Computed values

r2SCAN+rVV10 run on P (Cmce), black-phosphorus-type structure, axes a < c < b, in tension along [001], other stresses relaxed (remark: this method missed its lab check) finished: tensile σ_ideal (first true-stress peak) = 8.47 GPa, ratio of theoretical strength to Young's modulus (σth/E) = 0.165